DFT results

Crystal	Symmetry	Case	Method	Average DOS within approximately ±0.2 eV of the Fermi level [states/eV per atom]
HfTaSi(001) surface	I4/mmm	7.2 Å thick film	r2SCAN	0.547